Calculated properties

LDA gives Li2CdTl (F-43m) a theoretical electronic band gap of 0.00 eV.